* Si0.5Ge0.5(100)-(2×1):Cl (one Cl per dimer atom), etch step (*Si)GeCl3 → *SiCl + GeCl2(g) (GeCl2 leaving; once the site has reacted with 2 HCl), Ge site with initial bond lengths Ge–Cl 2.15, 2.15, 2.15 Å and Ge–Si 2.43 Å, 2.15 and 2.43 Å bonds cleaved, 1.22 nm² cell: rev-vdW-DF2//r²SCAN+rVV10 (remark: not checked against measurements; includes the strain of a crowded layer; may include the relief of strain in an etched pit; one random arrangement of the alloy) reaction energy (to the adsorbed products, before desorption) -0.33 eV
* gaseous Ru(MeCp), name: (methylcyclopentadienyl)ruthenium: binary-encounter-Bethe (BEB) theory on G0W0 levels//ωB97X-D3(BJ) (remark: not checked against measurements) peak total electron-impact ionization cross section 24.9 Å², electron energy at the peak of the ionization cross section 67 eV
* B4 ZnO, complex of substitutional S on the O site and substitutional N on the O site, charge 0, spin 1/2, about Cs symmetry, nucleus: Zn with 1 N at 1.97 Å and 3 O at 2.00 Å, 1.97 Å from the atom with the most spin: PBEsol on HSE06 geometries (remark: the isotropic part lacks core polarization) isotropic ⁶⁷Zn hyperfine coupling a -12.3 MHz, axial ⁶⁷Zn hyperfine coupling b (A∥ = a + 2b) 3.22 MHz
* Bi (R-3m, #166), (11-20) cleavage, A7-type, stepped (non-planar) cut, in-plane cell 7.85 Å × 8.69 Å with an angle of 108°: PBEsol on rescaled r²SCAN geometries (remark: not checked against measurements; may depend on the slab's thickness) relaxed work of separation (both faces together, for the lowest structure found in r2SCAN) 1.11 J/m²
* Ta-segregated Cu(111)/Ti(0001) coincidence interface, 0.66 nm² of interface per solute atom, supercell with 4:3 surface cells, rotation angle 30°, in-plane strains in Ti of -0.6% and -0.6%: r2SCAN (remark: this method missed its lab check; an idealized interface, with no sites tried inside the Ti; the conductor would break within itself first) Rice-Wang change in the work of separation per solute atom (negative if embrittling) (solute on the Ti fracture surface) 1.51 eV, change in the work of separation per area (solute on the Ti fracture surface) 0.36 J/m²
* restructured form of amorphous SiO2 with F, one impact of a neutral 35 eV Ar atom, incident along the normal, aimed at a point 0.1 Å from the highest atom, which is F, on a line that passes 0.10 Å from F 0.8 Å above the top and 1.02 Å from Si 0.4 Å below the top, slab at 0 K, at the moment of the greatest force on the projectile: r2SCAN (remark: not checked against measurements; one trajectory, not a mean; a learned potential made the glass) potential energy (relative to the slab at rest and the projectile far away) 14.14 eV
* A-La2O3, complex of substitutional N on the O site and substitutional F on the O site, charge -2, on the O site with 6 La at 2.73 Å and the O site with 4 La at 2.37 to 2.45 Å, atom: N with 4 La at 2.26 to 2.44 Å, part of the defect: PBEsol ΔSCF on r²SCAN geometries (remark: such values missed their lab check) core-level N 1s binding-energy shift (relative to N on O's site at charge -1) -0.21 eV
* alpha-Al2O3, substitutional Ag on the Al site, charge +1, spin 1/2, about C1 symmetry, nucleus: O with 3 Al at 1.85 to 1.99 Å and 1 Ag at 2.12 Å, 2.12 Å from the atom with the most spin: HSE06 (remark: the sign means little, as η is near 1) quadrupole coupling eQVzz/h of ¹⁷O -3.20 MHz, field-gradient asymmetry η 0.95